- monoclinic MnFe₂SiGe (P2/m): r2SCAN meta-GGA mean atomic volume 13 Å3/atom
- trigonal Mg₃Hg₃Se₄Te₂ (P3m1), at 2 gigapascals: r²SCAN0 mean atomic volume 28 Å3/atom
- rhombohedral ordered W₀.₅Mo₀.₅O₃ (R3m), (0001)-plane biaxial strain: -0.5%: PET-MAD-S 1.6 (machine-learned potential) mean atomic volume 14 Å3/atom
- tetragonal ordered Mg₀.₂₅Hg₀.₇₅Te (P4̄m2): GGA-PBEsol mean atomic volume 34 Å3/atom